Computed values

formula & space group & method & result & measured \\
\hline
Ba2LaHfO6 & C2/m & DFT (r2SCAN) & mean net atomic charge of Ba from Bader analysis 1.58 e; mean net atomic charge of La from Bader analysis 2.10 e; mean net atomic charge of Hf from Bader analysis 2.66 e; mean net atomic charge of O from Bader analysis -1.32 e & - \\
C$_{12}$H$_{16}$N$_{2}$ & #14 & r2SCAN+rVV10 & V$_{zz}$ at the N nucleus -8.32 ×10²¹ V/m²; electric field gradient asymmetry η at the nitrogen nucleus 0.08; magnitude of e²qQ/h at the N site 4.11 MHz; highest N NQR frequency 3.17 MHz & - \\
Ti$_{2}$P & #189 & DFT (r2SCAN) & G 94.3 GPa; Young's modulus E 238 GPa; transverse contraction ratio 0.26; crystallographic density D$_{x}$ 4.77 g/cc; inverse volume compressibility 166 GPa; universal elastic anisotropy index 0.05 & Ti2P (phase not stated): density = 4.67 g/cm³ (X-ray) \\
BaRhZn2Ge & P4/mmm & DFT (r2SCAN) & L* (CIELAB colour) 72; CIELAB a* 0.00; CIELAB b* -4; C* (CIELAB color) 5 & - \\
ZnRh5Sc2B2 & P4/mbm, No. 127 & DFT (r2SCAN) & bare conduction-electron plasma energy E$_{p}$ 3.14 eV; minimum Drude plasma frequency over polarization directions 2.75 eV; energy of the lowest-lying plasmon 8.86 eV; solar energy absorption of an opaque layer 47 %; T$_{lum}$ (film thickness 10 nm) 24 %; spectral width of the hyperbolic regime 0.00 eV & - \\
NiSbO$_{4}$ & #74 & r2SCAN+U & electron effective mass m$_{n}$* (density of states) 5.4 m0; effective density of states at the conduction band edge at room temperature 3.2e+20 cm⁻³; energy difference from the first conduction band to the next with the same spin 0.00 eV; separation between the spin-up and spin-down conduction band minima 1.52 eV; m$_{h}$* 1.9 m0; valence-band density-of-states effective mass 1.3 m0 & - \\
SrLaMnO$_{4}$ & #107 & r2SCAN+U & λ$_{dip}$ (reflectance) 540 nm; reflectivity at the bottom of the spectral dip 6 % & - \\
Cu$_{3}$ZnFe$_{4}$O$_{12}$ & #204 & r2SCAN+U & L* (CIELAB colour) 58; CIELAB a* 3; CIELAB b* -5; C* (CIELAB color) 6 & - \\
orthorhombic ZnSiN$_{2}$ & #33 & DFT (r2SCAN) & electron mass parallel to the c-axis 0.33 m0; electron effective mass along the b axis 0.34 m0; m$_{e}$* along a 0.38 m0 & - \\
SrCaAsCl & #160 & hybrid DFT (HSE06) & calculated minimum direct band gap 2.11 eV; calculated SOC-corrected band gap 1.98 eV & - \\
C18H16CoN6O2S2 & P-1 & r2SCAN+rVV10 & calculated minimum direct band gap 1.46 eV & - \\
La$_{2}$RhIr$_{3}$Si$_{4}$ & #115 & DFT (r2SCAN) & bare conduction-electron plasma energy E$_{p}$ 3.85 eV; minimum Drude plasma frequency over polarization directions 2.01 eV; energy of the lowest-lying plasmon 16.38 eV; LSPR quality factor −ε′/ε″ (λ = 633 nm) 0.04; solar energy absorption of an opaque layer 44 %; T$_{lum}$ (film thickness 10 nm) 31 % & - \\
Rb4HgBi2 & R-3m & r2SCAN+rVV10 & mean net atomic charge of Rb from Bader analysis 0.73 e; mean net atomic charge of Hg from Bader analysis -0.52 e; mean net atomic charge of Bi from Bader analysis -1.19 e & - \\
ordered Ba$_{0.75}$Sr$_{0.25}$Mg$_{2}$ & #156 & DFT (r2SCAN) & ΔH$_{f}$ -0.10 eV atom⁻¹ & - \\
Mg(BF$_{4}$)$_{2}$ & #15 & r2SCAN+rVV10 & ΔH$_{f}$ -3.25 eV atom⁻¹ & - \\
LaMgBi3 & Pbcm & r2SCAN+rVV10 & Fermi-level density of states g(E$_{F}$) in the presence of SOC 0.49 per eV per atom & - \\